{"compound": "CuScY", "space_group": "I4mm, no. 107", "method": "LAK", "atomic volume [Å3/atom]": 24}
{"compound": "L12 SnPd₃", "space_group": "Pm3̄m, no. 221", "system": "(111) in-plane biaxial strain of +1.5%", "method": "r2SCAN", "lowest q = 0 optical phonon frequency ν_opt (minus sign if imaginary) [cm-1]": 94.51}
{"compound": "Pt₂BaAs", "space_group": "I4̄2d, no. 122", "method": "OFR2", "remark": "doubtful", "DOS within ~0.2 eV of E_F [states/eV per atom]": 0.296}
{"compound": "IrCdRbCl₆", "space_group": "P312, no. 149", "method": "PBEsol", "remark": "doubtful", "hole effective mass m_h* harmonically averaged over directions [mₑ]": 2.664}
{"compound": "Al₂Pd", "space_group": "Fm3̄m, no. 225", "system": "(001) in-plane biaxial strain of +3.6%", "method": "HSE06", "lowest q = 0 optical phonon frequency ν_opt (minus sign if imaginary) [cm-1]": 217.6}
{"compound": "FrFeF6", "space_group": "R-3", "system": "on the lattice of FrOsF6", "method": "LDA", "largest on-site spin moment [Bohr magnetons]": 2.243}
{"compound": "CuYOTe", "space_group": "P4/nmm, no. 129", "method": "r2SCAN", "remark": "without LO-TO splitting", "maximum zone-center phonon frequency (no LO-TO splitting) [cm-1]": 491}
{"compound": "Y₂SiS", "space_group": "R3̄m, no. 166", "method": "HSE06", "calculated electronic band gap [eV]": 0.0}
{"compound": "ordered Sr₀.₂₅Ca₀.₇₅Cl₂", "space_group": "Pm3̄m, no. 221", "method": "PBEsol", "electron effective mass m* [mₑ]": 0.74}
{"compound": "Ta₄Si₂CN", "space_group": "P3̄m1, no. 164", "method": "PBEsol", "single-crystal elastic constant C33 [GPa]": 359.1, "single-crystal elastic constant C44 [GPa]": 202.5, "Poisson's ratio (Voigt–Reuss–Hill average)": 0.313, "v_L (polycrystal) [km s⁻¹]": 5.513, "polycrystalline transverse sound velocity [km s⁻¹]": 2.877, "Θ_D (elastic) [K]": 403.3}
{"compound": "Al₂Te₅", "space_group": "Cmc2₁, no. 36", "system": "(001) in-plane biaxial strain of -1%", "method": "PET-OMAD-S+D3(BJ) (machine-learned potential)", "E_strained − E_unstrained [meV atom⁻¹]": 0.965, "average in-plane stress (σ_xx + σ_yy)/2 (tensile > 0) [GPa]": -0.573}
{"compound": "Pd2Si", "space_group": "Immm", "method": "PBEsol", "ΔE_f [eV/atom]": -0.6, "experiment": "Pd2Si (P-62m): formation enthalpy -240 kJ/mol (298 K)"}
{"compound": "Sr2In2Al2Te5Se3", "space_group": "P1", "method": "r2SCAN", "average high-frequency dielectric constant": 6.551, "zero-frequency electronic refractive index (directional average)": 2.559}
{"compound": "α-Sr2VO4", "space_group": "I4/mmm", "method": "PBEsol+DMFT", "largest long-lived d-shell local moment in the paramagnetic state [Bohr magnetons]": 0.683, "maximum instantaneous local moment of a d shell [Bohr magnetons]": 1.577, "quasi-particle mass in units of the bare band mass": 2.149}
{"compound": "AgCo₃Ca₂", "space_group": "R3̄m, no. 166", "method": "PBEsol", "single-crystal elastic constant C13 [GPa]": 55.26, "single-crystal elastic constant C33 [GPa]": 141.7, "single-crystal elastic constant C44 [GPa]": 41.12, "largest on-site spin moment [Bohr magnetons]": 1.376, "Poisson's ratio (Voigt–Reuss–Hill average)": 0.301, "v_L (polycrystal) [km s⁻¹]": 4.898}
{"compound": "Mo₂TiSi₂C₅", "space_group": "P3m1, no. 156", "method": "HSE06", "remark": "doubtful: the k-mesh, or the interpolation on it, may be too coarse", "DOS within ~0.2 eV of E_F [states/eV per atom]": 0.271}
{"compound": "gallium orthoniobate", "space_group": "I4̄m2, no. 119", "method": "DD-r²SCANH", "calculated electronic band gap [eV]": 3.8}
{"compound": "CGe₂Si₅", "space_group": "I4̄2m, no. 121", "method": "r2SCAN", "a-axis lattice constant [Å]": 5.221, "unit-cell parameter c [Å]": 10.36, "density ρ [g/cc]": 3.500, "⟨d_NN⟩ [Å]": 2.112, "⟨d_NN⟩ for Si [Å]": 2.046}
{"compound": "Ag2CdZrS4", "space_group": "I-42m", "system": "-1% biaxial strain in the (100) plane", "method": "PBEsol", "remark": "without LO-TO splitting", "maximum zone-center phonon frequency (no LO-TO splitting) [cm-1]": 358}
{"compound": "Cs2H2FBr3", "space_group": "Fmm2", "system": "on the lattice of Cs2H2FCl3", "method": "GW (G₀W₀@r²SCAN)", "calculated min. direct gap [eV]": 6.685}
{"compound": "ordered Cd₀.₈Zn₀.₂Se₀.₂Te₀.₈", "space_group": "I4̄m2, no. 119", "system": "(001) in-plane biaxial strain of -0.75%", "method": "HSE06", "atomic volume [Å3/atom]": 33}
{"compound": "NiMo₂", "space_group": "I4/mcm, no. 140", "method": "EAM (force field)", "atomic volume [Å3/atom]": 14}
{"compound": "CuPtZr₆", "space_group": "Pm3̄, no. 200", "method": "HSE06", "ΔE_f [eV/atom]": -0.3}
{"compound": "ordered Mo₀.₅W₀.₅Ge₂", "space_group": "Cmmm, no. 65", "method": "optB86b-vdW", "DOS within ~0.2 eV of E_F [states/eV per atom]": 0.280}
{"compound": "HfCaSe₃", "space_group": "P1̄, no. 2", "method": "r2SCAN", "hole effective mass m_h* harmonically averaged over directions [mₑ]": 0.414}
{"compound": "Al₆Ir₂CoTi₃", "space_group": "Cmmm, no. 65", "system": "at a pressure of 15 GPa", "method": "r2SCAN", "lowest q = 0 optical phonon frequency ν_opt (minus sign if imaginary) [cm-1]": 122.4}
{"compound": "Mo₂ScInO₈", "space_group": "P3̄m1, no. 164", "method": "PET-MAD-S 1.6 (machine-learned potential)", "lowest q = 0 optical phonon frequency ν_opt (minus sign if imaginary) [cm-1]": 17.67}
{"compound": "Al₃PtY₃Si₂", "space_group": "P6̄2m, no. 189", "method": "HSE06", "DOS within ~0.2 eV of E_F [states/eV per atom]": 0.327, "Hill shear modulus [GPa]": 70.67, "VRH Young's modulus [GPa]": 173.4, "single-crystal elastic constant C11 [GPa]": 169.7, "single-crystal elastic constant C12 [GPa]": 70.77, "single-crystal elastic constant C13 [GPa]": 66.02}
{"compound": "Nb3V2Cr", "space_group": "Cmmm", "method": "r2SCAN", "atomic volume [Å3/atom]": 15}
{"compound": "Hf2SbAsBi2", "space_group": "P4mm", "method": "r2SCAN", "remark": "doubtful", "DOS within ~0.4 eV of E_F [states/eV per atom]": 0.236}
{"compound": "SnS2", "space_group": "Fd-3m", "method": "PET-OMAD-S+D3(BJ) (machine-learned potential)", "energy relative to the 1T phase [meV atom⁻¹]": 6.75}
{"compound": "TaNbRu3", "space_group": "Cmcm", "method": "HSE06", "ΔE_f [eV/atom]": -0.4}